Computed values

hydroxylated m-ZrO2(-111) slab with 4.5 bridge-bonded OH per nm² of surface, surface Zr atom (bonded to 6 O, and to S of the adsorbate; 1.2 Å below the adsorbate-free surface's top heavy atom) beside reacted BuSH (split into C4H9S (on Zr) and H (on O)), coverage = 0.75/nm2 by PBEsol ΔSCF on r2SCAN+rVV10 geometries (remark: its lab check passed, but had no case like this; other products may be lower; less sure for a transition metal in a compound) => core-level Zr 3d5/2 binding-energy shift (relative to the substrate's own line) -0.07 eV